Simulation summary

formula	space group	system	method	remark	result
adatom of H on free-standing monolayer WS2 (2H) under 4% biaxial tension	-	-	dielectric-dependent range-separated hybrid r2SCAN	depends on the cell's size; the same atoms are lower as another defect; such values missed their lab check	E(0/−) - E_VBM 2.07 eV; E_CBM - E(0/−) -0.16 eV; ε(0/-1) vs. vacuum -4.10 eV
BBB* on Mo(110)	-	-	optB88-vdW//rev-vdW-DF2	the same calculation in rev-vdW-DF2 missed its lab check	formation energy w.r.t. BH₃(g) + H₂(g) -3.50 eV
the second transition state in the aqueous cleavage of the Si-O bond of Si(OSiH3)2(OH)-OSiH3 (a cluster model of SiO2) by water (helped by H2PO4⁻)	-	3 further explicit waters, etchant at 1 mol/L, associative path; at this point: H transfer	ωB97M-V/SMD//B3LYP-D4	-	Wiberg bond index (WBI) for the Si-O bond to the departing group 0.52; intrinsic atomic orbital partial charge on the central silicon atom 1.86 e; leaving-oxygen IAO charge -0.99 e
methylated a-SiO₂ (SiOCH model) with 2.8 Si-CH₃ and 1.4 OH per nm²	-	reaction O-H* + EtI → O-C2H5* + HI (EtI = iodoethane), 1.45 nm² supercell	HSE06-D3(BJ)//r2SCAN+rVV10	not checked against measurements; one patch of a glass that a learned potential made; the slab may have a lower form	reaction energy from the separated reactants to the adsorbed products -0.11 eV; E(separated products) − E(separated reactants) 0.23 eV; gaseous product desorption energy 0.35 eV
Si(100)-(2×1), with one H on each dimer atom	-	S atom (bonded to 2 Si of the surface) of adsorbed atomic S, coverage 0.85 per nm²	HSE06 ΔSCF on r2SCAN+rVV10 geometries	not checked against measurements; a bond of the surface opens	S 2p3/2 BE shift from S with 2 bonded H neighbors in H₂S vapor -3.68 eV
bare Ru(0001) surface	-	reaction MoCl5 → MoCl4* + Cl*, 1.01 nm² supercell	optB88-vdW//r2SCAN+rVV10	r2SCAN+rVV10 missed its lab check on barriers	activation barrier from the adsorbed state 0.14 eV; saddle-point energy relative to the isolated reactants -4.96 eV
Si2ON2	Cmc21	interstitial Co	r2SCAN with HSE06 band edges	a lower state may be missing; a charge may not be stable; the carriers may be the host's own	lowest stable charge state q -3 e
bare Au(111)	-	ordered monolayer of the thiol C4H10S (R-SH → RS* + ½ H2, R = butyl), 3.92 molecules per nm², 2 per cell	BEEF-vdW on rev-vdW-DF2 geometries	not checked against measurements; without the metal adatoms that real thiolates bind; without the herringbone reconstruction	energy of reaction per attached molecule starting from the unfunctionalised substrate and the gas (negative if downhill) -0.33 eV
ligand redistribution SiBr₄(g) + AlH₃(g) → SiHBr₃(g) + AlH₂Br(g)	-	-	CCSD(T)//ωB97X-D3(BJ)	not checked against measurements	ΔrH(298 K) -84.4 kJ mol⁻¹
HfO2/SiO2 on Si(001)	-	added O atom (bonded to 1 H at 0.96 Å and 1 Si at 1.64 Å with an angle of 121°; 0.3 Å into the amorphous SiO2 from the Si/SiO2 interface at the channel's upper face) at a Si dangling bond (backed by two Si and one O) with added OH (charge 0; 0.2 Å into the amorphous SiO2 from the Si/SiO2 interface at the channel's upper face) in a stack	PBEsol ΔSCF on HSE06 geometries	atoms' shifts narrowly missed their lab check; one small model of the interface	O 1s CLS vs. the average BE in the interior of the defect-free a-SiO₂ layer atop the channel -0.62 eV; initial-state part of the O 1s shift (relative to the mean line inside the amorphous SiO2 on the channel's upper face without the defect) -0.21 eV; final-state (screening) part of the O 1s shift (relative to the mean line inside the amorphous SiO2 on the channel's upper face without the defect) -0.41 eV
isolated neutral Sn–Cs atom pair	-	lowest-energy state found, with respect to the isolated atoms	scalar-relativistic LDA	not checked against measurements	pair interaction energy at an interatomic distance of 2.4 Å 0.890 eV; pair interaction energy at an interatomic distance of 2.6 Å -0.132 eV; pair interaction energy at an interatomic distance of 2.8 Å -1.009 eV; pair interaction energy at an interatomic distance of 3 Å -1.471 eV
first saddle point along the path for aqueous-phase Si–N cleavage by NH₂O⁻ in a Si(NHSiH₃)₃–NH₂ cluster representing silicon nitride	-	3 further explicit waters, etchant at 1 mol/L, associative path; at this point: Si-O forms	ωB97M-V/SMD//B3LYP-D4	-	Wiberg bond index (WBI) for the Si-N bond to the departing group 0.78; intrinsic atomic orbital partial charge on the central silicon atom 1.71 e; leaving-nitrogen IAO charge -1.02 e; Wiberg index of the developing Si···O bond 0.14
an isolated pair of neutral Mo and Tl atoms	-	lowest electronic state found, spin-unrestricted	scalar-relativistic Hartree-Fock	unlike r2SCAN's	2M_S at R = 0.7 Å 3; 2M_S at R = 0.8 Å 3; 2M_S at R = 0.9 Å 3; 2M_S at R = 1 Å 3; 2M_S at R = 1.1 Å 3; 2M_S at R = 1.2 Å 3
a-InGaZnO₄ functionalized with OH at 6.9 groups/nm²	-	surface Ga atom (bonded to 5 O; 4.4 Å below the adsorbate-free surface's top heavy atom) beside intact adsorbed AlMe2Cl, coverage = 0.86/nm2	HSE06 ΔSCF on r2SCAN+rVV10 geometries	its lab check passed, but had no case like this; one small patch, and a learned potential made the glass; the surface is metastable, as it has a lower form; a bond of the surface opens	ΔBE(Ga 2p3/2) vs. the substrate peak 0.33 eV
H/Si₀.₅Ge₀.₅(100)-(2×1) at a coverage of one H on each dimer atom	-	etch step (*Ge)(*GeH)(*Si)Si(OH) + H2O(g) → (*Ge)(*GeH)Si(OH)2 + *SiH (H2O breaking the Si-Si back bond), silicon atom with starting bonds of 1.66 Å to oxygen, 2.36 Å to silicon and 2.40 and 2.47 Å to germanium, losing the 2.36 Å bond, 1.22 nm² simulation cell	HSE06-D3(BJ)//r2SCAN+rVV10	not checked against measurements; one random arrangement of the alloy	energy change on adsorption of the intact reactant (negative if bound) -0.49 eV; product energy relative to the separated reactants -0.34 eV; relative energy of the product at the best site found (separated reactants as zero) -0.38 eV
bixbyite In2O3	Ia-3	Bi on In's site, on the In site with 6 O neighbours at a mean 2.19 Å, net spin 0 μB at charge +2 and 1 μB at charge +1, in a metastable form at charge +2	DD-r2SCAN	from an extrapolated curve; such barriers missed their lab check, and real ones can be far lower	classical barrier to electron trapping by the defect in charge state +2, from configuration-coordinate curves 0.04 eV; Marcus-theory energy barrier to electron capture, initial charge +2 0.03 eV